Relaxed structures from a DFT study of Mo(PF3)5 adsorbed on Si-terminated Mo5Si3(110)

They can include metastable forms and reference structures, such as a clean host or a free molecule. Learned potentials proposed many of the starting structures, and made any amorphous part.

A slab (F15Mo51P5Si40), relaxed in rev-vdW-DF2 with the first 35 atoms held:
111
Lattice="14.0363 0 0 -6.6495 11.9353 0 0 0 25" pbc="T T F"
Si 1.071 0.597 6
Si 3.213 1.79 6
Si 5.356 2.984 6
Si 7.498 4.177 6
Si 9.64 5.371 6
Si -2.254 6.564 6
Si -0.111 7.758 6
Si 2.031 8.951 6
Si 4.173 10.145 6
Si 6.316 11.339 6
Mo 5.286 0.589 7.01
Mo 10.893 0.604 7.01
Mo 1.141 2.991 7.01
Mo 9.571 2.977 7.01
Mo -0.181 5.364 7.01
Mo 5.425 5.378 7.01
Mo -4.326 7.765 7.01
Mo 4.104 7.751 7.01
Mo -5.648 10.138 7.01
Mo -0.042 10.152 7.01
Si 8.089 0.597 7.129
Si -1.662 2.984 7.129
Si 2.622 5.371 7.129
Si 6.907 7.758 7.129
Si -2.845 10.145 7.129
Mo 2.634 0.311 8.058
Mo -0.491 0.882 8.058
Mo 6.918 2.699 8.058
Mo 3.793 3.269 8.058
Mo -2.833 5.086 8.058
Mo 8.078 5.656 8.058
Mo 1.451 7.473 8.058
Mo -1.674 8.043 8.058
Mo 5.736 9.86 8.058
Mo 2.611 10.43 8.058
Mo 7.038 0.01 9.425
Mo 9.14 1.188 9.424
Si 4.842 1.394 9.374
Si 1.587 2.191 9.377
Mo 11.321 2.4 9.42
Mo -0.61 3.576 9.425
Si 9.13 3.789 9.374
Si 5.871 4.575 9.375
Mo 1.564 4.79 9.425
Mo 3.675 5.957 9.419
Si -0.633 6.175 9.395
Si -3.866 6.961 9.384
Mo 5.85 7.178 9.424
Mo 7.96 8.341 9.425
Si 3.645 8.553 9.374
Si 0.4 9.338 9.384
Mo -3.897 9.558 9.428
Mo -1.791 10.729 9.428
Si 7.938 10.939 9.374
Si 4.692 11.738 9.376
Mo 2.648 0.284 10.725
Mo -0.5 0.902 10.723
Mo 6.931 2.676 10.728
Mo 3.782 3.287 10.723
Mo 8.053 5.684 10.714
Mo 5.749 9.837 10.727
Mo 2.602 10.467 10.714
Mo -2.821 5.062 10.751
Mo 1.464 7.449 10.751
Mo -1.688 8.071 10.776
Mo 5.289 0.591 11.723
Mo 10.894 0.606 11.725
Mo 1.145 2.981 11.728
Mo 9.566 2.971 11.717
Mo 5.421 5.376 11.725
Mo 4.113 7.754 11.716
Mo 9.691 7.776 11.731
Mo -5.648 10.138 11.723
Mo -0.043 10.173 11.731
Si 8.091 0.602 11.841
Si -1.659 2.98 11.807
Mo -0.175 5.357 11.758
Si 2.624 5.365 11.807
Si 6.901 7.758 11.84
Si -2.847 10.149 11.837
Si 9.599 5.391 12.717
Si 2.036 8.996 12.715
Si 1.074 0.596 12.757
Si 3.213 1.786 12.754
Si 5.353 2.987 12.759
Si 7.494 4.179 12.755
Si -2.265 6.565 12.812
Si -0.105 7.768 12.814
Si 4.175 10.149 12.758
Si 6.315 11.343 12.755
F 11.232 3.736 14.7
F 2.592 6.724 14.692
F -3.789 8.499 14.938
F -0.92 10.088 14.938
F -0.554 3.135 15.233
F 1.91 4.5 15.239
Mo -0.875 6.62 15.409
P -1.564 4.318 15.489
P 1.442 5.986 15.487
P -3.095 7.362 15.794
P -0.327 8.895 15.794
F 9.739 6.337 15.851
F 1.18 9.37 15.851
F -2.071 3.828 16.911
F 2.129 6.164 16.907
F -3.366 8.051 17.192
F -0.767 9.492 17.191
P -0.699 6.306 17.73
F 0.024 5.006 18.261
F -1.991 6.188 18.622
F 0.083 7.342 18.621

A slab (F15Mo51P5Si40), relaxed in rev-vdW-DF2 with the first 35 atoms held:
111
Lattice="14.0363 0 0 -6.6495 11.9353 0 0 0 25" pbc="T T F"
Si 1.071 0.597 6
Si 3.213 1.79 6
Si 5.356 2.984 6
Si 7.498 4.177 6
Si 9.64 5.371 6
Si -2.254 6.564 6
Si -0.111 7.758 6
Si 2.031 8.951 6
Si 4.173 10.145 6
Si 6.316 11.339 6
Mo 5.286 0.589 7.01
Mo 10.893 0.604 7.01
Mo 1.141 2.991 7.01
Mo 9.571 2.977 7.01
Mo -0.181 5.364 7.01
Mo 5.425 5.378 7.01
Mo -4.326 7.765 7.01
Mo 4.104 7.751 7.01
Mo -5.648 10.138 7.01
Mo -0.042 10.152 7.01
Si 8.089 0.597 7.129
Si -1.662 2.984 7.129
Si 2.622 5.371 7.129
Si 6.907 7.758 7.129
Si -2.845 10.145 7.129
Mo 2.634 0.311 8.058
Mo -0.491 0.882 8.058
Mo 6.918 2.699 8.058
Mo 3.793 3.269 8.058
Mo -2.833 5.086 8.058
Mo 8.078 5.656 8.058
Mo 1.451 7.473 8.058
Mo -1.674 8.043 8.058
Mo 5.736 9.86 8.058
Mo 2.611 10.43 8.058
Mo 7.037 0.011 9.419
Mo 9.148 1.178 9.425
Si 4.841 1.393 9.375
Si 1.581 2.179 9.374
Mo 11.322 2.392 9.425
Mo -0.609 3.568 9.42
Si 9.125 3.777 9.377
Si 5.869 4.574 9.374
Mo 1.572 4.78 9.424
Mo 3.674 5.957 9.425
Si -0.629 6.165 9.376
Si -3.876 6.964 9.374
Mo 5.853 7.174 9.428
Mo 7.959 8.345 9.428
Si 3.662 8.565 9.384
Si 0.417 9.35 9.374
Mo -3.898 9.562 9.425
Mo -1.788 10.726 9.424
Si 7.928 10.942 9.384
Si 4.695 11.728 9.395
Mo 2.658 0.284 10.714
Mo 6.93 2.681 10.723
Mo 3.781 3.292 10.728
Mo 11.211 5.065 10.723
Mo 8.063 5.684 10.725
Mo 1.461 7.437 10.714
Mo -1.686 8.066 10.727
Mo -0.504 0.905 10.751
Mo 5.751 9.832 10.776
Mo 2.598 10.454 10.751
Mo 5.291 0.592 11.725
Mo 1.146 2.997 11.717
Mo 9.566 2.986 11.728
Mo -0.182 5.362 11.725
Mo 5.423 5.376 11.723
Mo 4.105 7.731 11.731
Mo -4.326 7.765 11.723
Mo -5.629 10.127 11.731
Mo -0.051 10.15 11.717
Si 8.088 0.603 11.808
Mo 10.887 0.611 11.758
Si -1.666 2.988 11.807
Si 2.621 5.366 11.841
Si 6.909 7.754 11.837
Si -2.839 10.145 11.84
Si 1.113 0.577 12.717
Si 2.027 8.907 12.716
Si 3.218 1.789 12.756
Si 5.359 2.981 12.759
Si 7.499 4.181 12.754
Si 9.637 5.372 12.757
Si -2.253 6.56 12.755
Si -0.113 7.754 12.758
Si 4.168 10.135 12.814
Si 6.327 11.338 12.812
F -0.519 2.233 14.704
F 1.475 11.179 14.691
F 5.005 7.817 14.933
F 7.869 9.418 14.939
F 11.259 2.832 15.206
F 8.802 1.458 15.276
Mo 4.944 11.283 15.41
P 12.27 1.654 15.483
P 2.624 11.904 15.498
F 2.902 8.523 15.85
P 4.407 9.005 15.793
P 7.168 10.552 15.795
F -5.671 11.582 15.852
F 12.758 2.158 16.906
F 1.94 11.698 16.915
F 4.851 8.407 17.188
F 7.442 9.864 17.192
P 4.775 11.598 17.731
F 10.684 0.953 18.263
F 4.015 10.553 18.629
F 6.071 11.739 18.615

A slab (F15Mo51P5Si40), relaxed in rev-vdW-DF2 with the first 35 atoms held:
111
Lattice="14.0363 0 0 -6.6495 11.9353 0 0 0 25" pbc="T T F"
Si 1.071 0.597 6
Si 3.213 1.79 6
Si 5.356 2.984 6
Si 7.498 4.177 6
Si 9.64 5.371 6
Si -2.254 6.564 6
Si -0.111 7.758 6
Si 2.031 8.951 6
Si 4.173 10.145 6
Si 6.316 11.339 6
Mo 5.286 0.589 7.01
Mo 10.893 0.604 7.01
Mo 1.141 2.991 7.01
Mo 9.571 2.977 7.01
Mo -0.181 5.364 7.01
Mo 5.425 5.378 7.01
Mo -4.326 7.765 7.01
Mo 4.104 7.751 7.01
Mo -5.648 10.138 7.01
Mo -0.042 10.152 7.01
Si 8.089 0.597 7.129
Si -1.662 2.984 7.129
Si 2.622 5.371 7.129
Si 6.907 7.758 7.129
Si -2.845 10.145 7.129
Mo 2.634 0.311 8.058
Mo -0.491 0.882 8.058
Mo 6.918 2.699 8.058
Mo 3.793 3.269 8.058
Mo -2.833 5.086 8.058
Mo 8.078 5.656 8.058
Mo 1.451 7.473 8.058
Mo -1.674 8.043 8.058
Mo 5.736 9.86 8.058
Mo 2.611 10.43 8.058
Mo 7.039 0.011 9.423
Mo 9.141 1.187 9.425
Si 4.844 1.396 9.373
Si 1.587 2.189 9.374
Mo 11.321 2.4 9.422
Mo -0.61 3.576 9.422
Si 9.134 3.791 9.378
Si 5.876 4.576 9.377
Mo 1.565 4.789 9.419
Mo 3.675 5.956 9.42
Si -0.634 6.181 9.383
Si -3.867 6.963 9.385
Mo 5.85 7.176 9.426
Mo 7.96 8.341 9.425
Si 3.64 8.55 9.378
Si 0.4 9.336 9.382
Mo -3.898 9.559 9.426
Mo -1.79 10.732 9.425
Si 7.936 10.94 9.373
Si 4.688 11.736 9.377
Mo 2.65 0.286 10.725
Mo -0.503 0.903 10.723
Mo 6.933 2.675 10.729
Mo 3.784 3.29 10.723
Mo -2.815 5.068 10.749
Mo 8.061 5.683 10.724
Mo 5.748 9.835 10.728
Mo 2.6 10.46 10.725
Mo 1.453 7.447 10.758
Mo -1.691 8.076 10.768
Mo 5.292 0.59 11.721
Mo 10.895 0.603 11.728
Mo 1.144 2.989 11.716
Mo 9.568 2.969 11.722
Mo -0.175 5.362 11.721
Mo 5.422 5.375 11.727
Mo 4.11 7.752 11.723
Mo 9.691 7.772 11.735
Mo -5.649 10.141 11.716
Mo -0.037 10.176 11.721
Si 8.092 0.601 11.841
Si 12.373 2.981 11.813
Si 2.624 5.368 11.808
Si 6.9 7.757 11.839
Si -2.849 10.147 11.826
Si 9.623 5.369 12.73
Si 2.037 8.976 12.735
Si 1.075 0.597 12.752
Si 3.212 1.79 12.752
Si 5.354 2.985 12.759
Si 7.494 4.177 12.757
Si -2.258 6.585 12.827
Si -0.137 7.803 12.847
Si 4.177 10.149 12.761
Si 6.317 11.341 12.755
F 2.204 5.996 14.704
F -4.287 8.281 14.776
F -0.057 3.72 14.939
F 11.579 3.807 14.919
F -1.982 10.24 14.895
F 0.363 10.164 15.357
P -1.235 4.6 15.536
Mo -1.089 6.972 15.519
P -3.421 7.366 15.743
P -0.946 9.35 15.697
P 1.277 6.72 15.763
F 9.6 6.163 15.882
F 2.162 8.011 15.978
F -1.269 3.88 16.948
F 1.81 5.904 17.004
F -3.847 8.14 17.062
F -1.206 10.014 17.103
P -1.247 6.752 17.85
F -2.539 6.029 18.407
F -0.195 5.921 18.675
F -1.284 8.003 18.804

A slab (F15Mo51P5Si40), relaxed in rev-vdW-DF2 with the first 35 atoms held:
111
Lattice="14.0363 0 0 -6.6495 11.9353 0 0 0 25" pbc="T T F"
Si 1.071 0.597 6
Si 3.213 1.79 6
Si 5.356 2.984 6
Si 7.498 4.177 6
Si 9.64 5.371 6
Si -2.254 6.564 6
Si -0.111 7.758 6
Si 2.031 8.951 6
Si 4.173 10.145 6
Si 6.316 11.339 6
Mo 5.286 0.589 7.01
Mo 10.893 0.604 7.01
Mo 1.141 2.991 7.01
Mo 9.571 2.977 7.01
Mo -0.181 5.364 7.01
Mo 5.425 5.378 7.01
Mo -4.326 7.765 7.01
Mo 4.104 7.751 7.01
Mo -5.648 10.138 7.01
Mo -0.042 10.152 7.01
Si 8.089 0.597 7.129
Si -1.662 2.984 7.129
Si 2.622 5.371 7.129
Si 6.907 7.758 7.129
Si -2.845 10.145 7.129
Mo 2.634 0.311 8.058
Mo -0.491 0.882 8.058
Mo 6.918 2.699 8.058
Mo 3.793 3.269 8.058
Mo -2.833 5.086 8.058
Mo 8.078 5.656 8.058
Mo 1.451 7.473 8.058
Mo -1.674 8.043 8.058
Mo 5.736 9.86 8.058
Mo 2.611 10.43 8.058
Mo 7.037 0.005 9.425
Mo 9.143 1.181 9.42
Si 4.84 1.39 9.377
Si 1.585 2.187 9.374
Mo 11.323 2.393 9.424
Mo -0.611 3.57 9.425
Si 9.122 3.778 9.376
Si 5.876 4.577 9.374
Mo 1.569 4.787 9.428
Mo 3.675 5.958 9.428
Si -0.622 6.178 9.384
Si -3.867 6.963 9.375
Mo 5.853 7.175 9.425
Mo 7.964 8.338 9.424
Si 3.643 8.555 9.384
Si 0.411 9.341 9.395
Mo -3.898 9.559 9.419
Mo -1.786 10.726 9.425
Si -6.093 10.941 9.376
Si 4.683 11.727 9.374
Mo 2.645 0.294 10.723
Mo -0.503 0.905 10.728
Mo 6.927 2.679 10.723
Mo 3.779 3.297 10.725
Mo 11.212 5.05 10.715
Mo 8.066 5.679 10.727
Mo 5.76 9.832 10.715
Mo 1.467 7.445 10.776
Mo -1.685 8.067 10.751
Mo 2.599 10.454 10.751
Mo 5.282 0.6 11.728
Mo 10.897 0.61 11.717
Mo 1.138 2.99 11.723
Mo 9.569 2.975 11.725
Mo -0.18 5.344 11.731
Mo 5.425 5.378 11.723
Mo 4.123 7.74 11.73
Mo 9.701 7.762 11.717
Mo -5.644 10.14 11.725
Si 8.083 0.6 11.809
Si 12.372 2.979 11.841
Si 2.624 5.367 11.837
Si 6.913 7.758 11.841
Si -2.849 10.149 11.805
Mo -0.047 10.159 11.756
Si -2.259 6.521 12.716
Si 4.214 10.125 12.719
Si 1.075 0.594 12.759
Si 3.213 1.795 12.753
Si 5.354 2.984 12.758
Si 7.499 4.173 12.755
Si 9.639 5.367 12.758
Si -0.115 7.747 12.815
Si 2.043 8.951 12.812
Si 6.32 11.337 12.755
F -2.791 8.763 14.742
F 2.538 11.822 14.669
F 0.684 5.414 14.947
F 3.566 6.986 14.908
F -2.093 11.029 15.073
Mo 0.668 8.882 15.414
F 7.012 0.419 15.485
P -1.636 9.569 15.46
P 1.399 11.167 15.547
P 0.095 6.613 15.797
P 2.883 8.115 15.784
F 4.091 9.133 15.842
F -1.414 6.147 15.854
F -2.321 9.544 16.891
F 2.064 11.551 16.935
F 0.53 6.021 17.199
F 3.162 7.407 17.169
P 0.472 9.169 17.735
F -0.145 10.519 18.278
F -0.427 8.189 18.58
F 1.741 9.151 18.664
